O2 Zr1 in P42/nmc, +1.5% [100]/[001] shear strain / r2SCAN meta-GGA / strain energy E_s 0.213 meV/atom / shear stress σ_s 0.406 GPa